First-principles data

HSE06 on r²SCAN geometries gives an additional rhodium atom in the amorphous GeS₂ matrix (lowest-energy site per supercell, averaged over supercells) (remark: not checked against measurements; a learned potential made the glass; the guest binds to a flaw of the glass in some cells; charge or spin leaves the guest in some cells; an electronic state is unsure; inside a band) a transition level above valence band (+3/+1) of -0.24 eV.
DD-r²SCAN predicts that the point defect Ptᵢ in sapphire (Al₂O₃) (total spin moment of 1 μB in the +3 charge state and 0 μB in the +2 charge state) (remark: the same atoms are lower as another defect) has a transition level above valence band (+3/+2) of 3.80 eV and a transition level below conduction band (+3/+2) of 6.35 eV.
DFT-HSE06 gives the (C_As + V_Ga) complex in ZB GaAs (total spin moment of 2 μB in the -2 charge state and 1 μB in the -3 charge state) (remark: the pair isn't bound at some charges) a transition level above valence band (-2/-3) of 0.67 eV and a transition level below conduction band (-2/-3) of 0.68 eV.
DD-r²SCAN gives the (N_C + N_C) complex in 4H-SiC (lowest-energy configuration for each charge state) (remark: the pair may not be bound; not checked against measurements) a transition level above valence band (+2/+1) of 3.03 eV, a pressure coefficient of the transition level's height above the valence band (+2/+1) of 5 meV/GPa and a pressure coefficient of the transition level's depth below the conduction band (+2/+1) of -2 meV/GPa.
DFT-HSE06 predicts that Sn on B's site beside O on N's site in free-standing monolayer h-BN (remark: such values missed their lab check) has a transition level above valence band (+1/0) of -0.39 eV, a transition level relative to the vacuum level (+1/0) of -6.96 eV, a transition level above valence band (0/-1) of 5.15 eV and a transition level relative to the vacuum level (0/-1) of -1.42 eV.
r²SCAN with HSE06 band edges gives Si on N's site in Al7BN8 (Cm) (an ordered alloy, on the 2a site with 1 B + 3 Al neighbours at a mean 1.83 Å) (remark: the host's gap may be too narrow; this method missed its lab check) a transition level above valence band (0/-1) of 3.25 eV and a transition level below conduction band (0/-1) of 1.84 eV.
DFT-HSE06 predicts that substitutional N at the O site in a-InGaZnO with In:Ga:Zn = 3:1:1 (where the host O had one 1.92 Å bond to Zn and two bonds to In of 2.06 and 2.08 Å) (remark: a learned potential made the glass; not checked against measurements, and a related check on crystals missed; one site in one model; includes a lasting rearrangement of the glass) has a transition level above valence band (+1/-1) of 1.70 eV.
DFT-HSE06 predicts that the (V_O + V_O) complex in m-HfO₂ (on O bonded to 4 Hf at 2.20 Å on average and O bonded to 3 Hf at 2.08 Å on average, magnetization 1 μB per cell at charge +1 and 0 μB per cell at charge 0) has a transition level above valence band (+1/0) of 4.15 eV and a transition level below conduction band (+1/0) of 1.57 eV.
DFT-r2SCAN predicts that an additional Ni atom dissolved in a-SiC:H (42% H) (lowest-energy site per supercell, averaged over supercells) (remark: not checked against measurements; the glass is a bond-switching model) has a transition level above valence band (+2/0) of 0.03 eV and a transition level above valence band (0/-1) of 2.12 eV.
DFT-r2SCAN predicts that the point defect Y_Ca in CaF₂ (Fm3̄m) (net magnetization 1 μB (q = 0), 0 μB (q = -1), metastable geometry for q = 0) (remark: one charge is never the lowest (negative U); this method missed its lab check) has a transition level above valence band (0/-1) of 7.33 eV and a transition level below conduction band (0/-1) of 0.70 eV.
r²SCAN with HSE06 band edges gives interstitial Pd in HfZrO4 (P21) (an ordered alloy) (remark: a lower state may be missing; less sure for a partly filled d or f shell; a charge may not be stable; the host's gap may be too narrow) a transition level above valence band (+3/+2) of 1.24 eV, a transition level below conduction band (+3/+2) of 4.47 eV, a transition level above valence band (-2/-3) of 5.01 eV, a transition level below conduction band (-2/-3) of 0.69 eV, a transition level above valence band (-3/-4) of 5.14 eV and a transition level below conduction band (-3/-4) of 0.57 eV.
DD-r²SCAN predicts that the point defect V_Si in ZrSiO₄ (I4₁/amd) (net magnetization 1 μB (q = -1), 0 μB (q = -2), metastable geometry for q = -1) (remark: one charge is never the lowest (negative U)) has a transition level above valence band (-1/-2) of 3.62 eV and a transition level below conduction band (-1/-2) of 4.06 eV.
DFT-r2SCAN predicts that the point defect Si_La in A-La₂O₃ (net magnetization 1 μB (q = 0), 0 μB (q = -1), metastable geometry for q = 0) (remark: one charge is never the lowest (negative U); this method missed its lab check) has a transition level above valence band (0/-1) of 2.96 eV and a transition level below conduction band (0/-1) of 1.27 eV.
rev-vdW-DF2 gives K_ad on free-standing ML GaSe (remark: such values missed their lab check) a transition level above valence band (+1/-1) of 1.96 eV, a transition level below conduction band (+1/-1) of -0.09 eV and a transition level relative to the vacuum level (+1/-1) of -4.06 eV.
DFT-HSE06 predicts that the point defect Nb_Mg in B1 MgO (total spin moment of 0 μB in the +3 charge state and 1 μB in the +2 charge state) has a transition level above valence band (+3/+2) of 2.65 eV and a transition level below conduction band (+3/+2) of 3.89 eV.
DFT-HSE06 predicts that the point defect Ni_Zr in Pb₂ZrTiO₆ (R3m) (remark: not converged with the cell's size; less sure for a partly filled d or f shell; the carriers may be the host's own; a charge may not be stable; the host's gap is unsure; this method missed its lab check) has a transition level above valence band (-2/-3) of 3.39 eV and a transition level below conduction band (-2/-3) of 0.53 eV.
DFT-HSE06 gives the point defect Pd_Zn in zinc-blende ZnSe (remark: less sure for a partly filled d or f shell; the host's gap may be too narrow) a transition level above valence band (+1/0) of 0.30 eV, a transition level below conduction band (+1/0) of 2.12 eV, a transition level above valence band (0/-1) of 1.29 eV and a transition level below conduction band (0/-1) of 1.14 eV.
DD-RSH-CAM predicts that Pb on Li's site in ferroelectric LiNbO3 (R3c) (remark: spin-orbit coupling matters here, and is left out) has a transition level above valence band (+3/+1) of 3.39 eV and a transition level below conduction band (+3/+1) of 2.80 eV.
DD-RSH-CAM gives the point defect Pb_Zn in ordered ZnSe₀.₂₅S₀.₇₅ (P4̄3m) (ordered phase of the alloy) (remark: spin-orbit coupling matters here, and is left out) a transition level above valence band (+2/+1) of 1.07 eV, a transition level below conduction band (+2/+1) of 2.64 eV, a transition level above valence band (+1/0) of 1.45 eV and a transition level below conduction band (+1/0) of 2.25 eV.
r²SCAN with HSE06 band edges predicts that the point defect Ta_In in ordered In₀.₅Al₀.₅P (P4̄m2) (remark: spin-orbit coupling matters here, and is left out; less sure for a partly filled d or f shell) has a transition level above valence band (+2/+1) of 0.54 eV, a transition level below conduction band (+2/+1) of 1.72 eV, a transition level above valence band (+1/0) of 1.20 eV and a transition level below conduction band (+1/0) of 1.07 eV.
DD-RSH-CAM gives Pd on In's site in InAl7N8 (Cm) (an ordered alloy) (remark: less sure for a partly filled d or f shell) a transition level above valence band (+2/+1) of 0.58 eV, a transition level below conduction band (+2/+1) of 4.64 eV, a transition level above valence band (+1/0) of 1.32 eV, a transition level below conduction band (+1/0) of 3.89 eV, a transition level above valence band (0/-1) of 2.97 eV and a transition level below conduction band (0/-1) of 2.24 eV.
G0W0@r²SCAN + r²SCAN+rVV10 relaxation energies gives the point defect Pd_Mo in 3R-MoS₂ (remark: less sure for a partly filled d or f shell; a charge may not be stable; a lower state may be missing; not converged with the cell's size; not checked against measurements) a transition level above valence band (-1/-2) of 1.28 eV.
DFT-HSE06 gives the (Ag_Zn + Ga_Zn) complex in wurtzite ZnO (P6₃mc) (lowest-energy configuration for each charge state) (remark: not checked against measurements) a transition level above valence band (+1/0) of 0.79 eV, a pressure coefficient of the transition level's height above the valence band (+1/0) of 0 meV/GPa and a pressure coefficient of the transition level's depth below the conduction band (+1/0) of 16 meV/GPa.
r²SCAN with HSE06 band edges predicts that the point defect Pd_Ti in tetragonal BaTiO₃ (remark: the perfect host is probably unstable at 0 K; less sure for a partly filled d or f shell; a charge may not be stable; a lower state may be missing; the host's gap is unsure) has a transition level above valence band (-2/-3) of 3.10 eV and a transition level below conduction band (-2/-3) of 0.21 eV.
DFT-HSE06 gives the point defect Re_Cd in zinc-blende CdTe (F4̄3m) (remark: spin-orbit coupling matters here, and is left out; less sure for a partly filled d or f shell) a transition level above valence band (+1/0) of 0.82 eV and a transition level below conduction band (+1/0) of 0.76 eV.
DD-RSH-CAM + a hydrogenic model with r²SCAN's band mass gives the point defect Zn_Ga in ordered Ga₀.₅Al₀.₅Sb (P4̄m2) (ordered phase of the alloy) (remark: spin-orbit coupling matters here, and is left out; this method missed its lab check) a transition level above valence band (0/-1) of 0.02 eV and a transition level below conduction band (0/-1) of 1.14 eV.
DFT-r2SCAN gives an additional molybdenum atom in the amorphous GeS₂ matrix (lowest-energy site per supercell, averaged over supercells) (remark: not checked against measurements; a learned potential made the glass; the guest binds to a flaw of the glass in some cells) a transition level above valence band (+1/0) of 0.35 eV.
DD-r²SCAN gives Al on Si's site next to P on Si's site in Si2N2O (Cmc21) (in its lowest form at each charge) (remark: not checked against measurements) a transition level above valence band (+1/0) of 1.10 eV, a pressure coefficient of the transition level's height above the valence band (+1/0) of 14 meV/GPa and a pressure coefficient of the transition level's depth below the conduction band (+1/0) of 49 meV/GPa.
DFT-HSE06 predicts that Se on O's site in beta-Ga2O3 (C2/m) (on the O site with 4 Ga neighbours at a mean 2.01 Å, net spin 1 μB at charge +5 and 0 μB at charge +4) (remark: it has rearranged away from the named sites; one charge is never the lowest (negative U); an unsure charge correction) has a transition level above valence band (+5/+4) of 0.56 eV and a transition level below conduction band (+5/+4) of 3.65 eV.
DD-PBE0 on r²SCAN geometries gives an extra Ge atom in silicon-rich hydrogenated amorphous silicon nitride (SiN:H) with 13% H (mean over cells' lowest sites) (remark: not checked against measurements; the glass is a bond-switching model) a transition level above valence band (+2/0) of 0.86 eV.
DD-r²SCAN gives the (Sn_Si + Oᵢ) complex in alpha-quartz SiO₂ (lowest-energy configuration for each charge state) (remark: not checked against measurements) a transition level above valence band (+2/+1) of 2.30 eV, a pressure coefficient of the transition level's height above the valence band (+2/+1) of 45 meV/GPa and a pressure coefficient of the transition level's depth below the conduction band (+2/+1) of 84 meV/GPa.
DFT-HSE06 gives interstitial Ag in Al4Sb3As (P-43m) (an ordered alloy) (remark: a lower state may be missing; spin-orbit coupling matters here, and is left out; a less sure level; may be too deep; less sure for a partly filled d or f shell; this method missed its lab check) a transition level above valence band (+1/0) of 1.39 eV and a transition level below conduction band (+1/0) of 0.03 eV.